Zn3BeO4 (Pmn2_1), N_O, site 4b at 0.22 0.68 0.6, in the growth that favours it most | r2SCAN with HSE06 band edges | formation energy with Fermi level at valence band top (charge +3) 1.99 eV | formation energy with Fermi level at valence band top (charge +2) 1.73 eV | formation energy with Fermi level at valence band top (charge +1) 1.82 eV | formation energy with Fermi level at valence band top (charge 0) 2.68 eV | formation energy with Fermi level at valence band top (charge -1) 4.51 eV
ordered Cd0.25Zn0.75Se (Amm2), F_Se, site 2b at 0.5 0 0.86, in the growth that favours it most | r2SCAN+rVV10 with HSE06 band edges | formation energy with Fermi level at valence band top (charge +1) -0.35 eV | formation energy with Fermi level at valence band top (charge 0) 1.38 eV | formation energy with Fermi level at valence band top (charge -1) 2.82 eV
Ca3BN3 (P4/mmm), B_N, site 2g at 0 0 0.33, in the growth that favours it most | r2SCAN with HSE06 band edges (remark: further charges may be stable) | formation energy with Fermi level at valence band top (charge -1) 3.02 eV | formation energy with Fermi level at valence band top (charge -2) 3.75 eV
Cu6TaNbSe8 (F-43m), V_Se, site 16e at 0.62 0.62 0.62, in the growth that favours it most | r2SCAN with HSE06 band edges | formation energy with Fermi level at valence band top (charge +2) 2.59 eV | formation energy with Fermi level at valence band top (charge +1) 2.20 eV | formation energy with Fermi level at valence band top (charge 0) 3.13 eV | formation energy with Fermi level at valence band top (charge -1) 5.16 eV | formation energy with Fermi level at valence band top (charge -2) 7.91 eV
NaHf2(AsO4)3 (R-3c), O vacancy, site 36f at 0.01 0.19 0.19, in the growth that favours it most | r2SCAN with HSE06 band edges (remark: further charges may be stable) | formation energy with Fermi level at valence band top (charge +2) -2.79 eV | formation energy with Fermi level at valence band top (charge +1) -0.63 eV | formation energy with Fermi level at valence band top (charge 0) 0.98 eV
Pb2ZrTiO6 (R3m), P_O, site 9b at 0.18 0.82 0.8, in the growth that favours it most | r2SCAN with HSE06 band edges (remark: further charges may be stable) | formation energy with Fermi level at valence band top (charge +3) 0.29 eV | formation energy with Fermi level at valence band top (charge +2) 3.39 eV | formation energy with Fermi level at valence band top (charge +1) 5.43 eV | formation energy with Fermi level at valence band top (charge 0) 7.87 eV | formation energy with Fermi level at valence band top (charge -1) 9.50 eV
Cu2CdSiSe3S (Cm), Se on S's site, in the growth that favours it most | r2SCAN with HSE06 band edges | formation energy with Fermi level at valence band top (charge 0) -0.07 eV
Rb2Mg5As4 (Cmcm), Mg_i, in the growth that favours it most | r2SCAN+rVV10 with HSE06 band edges | formation energy with Fermi level at valence band top (charge +2) -0.50 eV
Mg2Zn3SeS4 (I-4m2), Al_Mg, in the growth that favours it most | r2SCAN with HSE06 band edges | formation energy with Fermi level at valence band top (charge +1) -2.20 eV | formation energy with Fermi level at valence band top (charge 0) 1.28 eV | formation energy with Fermi level at valence band top (charge -1) 5.18 eV
SrZn2O3 (Immm), Pr_Sr, in the growth that favours it most | r2SCAN with HSE06 band edges | formation energy with Fermi level at valence band top (charge +1) -1.68 eV | formation energy with Fermi level at valence band top (charge 0) 1.29 eV
o-Zr3N4, Si_N, site 4c at 0.01 0.25 0.77, in equilibrium with the phases into which the crystal would decompose | r2SCAN with HSE06 band edges (remark: further charges may be stable) | formation energy with Fermi level at valence band top (charge +3) 1.79 eV | formation energy with Fermi level at valence band top (charge +2) 3.76 eV | formation energy with Fermi level at valence band top (charge +1) 5.26 eV | formation energy with Fermi level at valence band top (charge 0) 7.25 eV
ZrS3 (Cmcm), Cl_S, site 4c at 0 0.72 0.25, in the growth that favours it most | r2SCAN+rVV10 with HSE06 band edges | formation energy with Fermi level at valence band top (charge +1) -0.41 eV | formation energy with Fermi level at valence band top (charge -1) 2.78 eV